Computed values

| formula | space group | case | theory | E_surf [J m⁻²] |
|---|---|---|---|---|
| Rh2PdSi(100) surface | Pnma, #62 | - | DFT (r2SCAN) | 2.13 |
| Hf8O15 | P1 | (010) surface | DFT (r2SCAN) | 1.39 |
| MgAl4Te7(100) surface | C2, #5 | - | DFT (r2SCAN) | 0.39 |
| Sb2Te(01-12) surface | P-3m1, #164 | - | r2SCAN+rVV10 | 0.35 |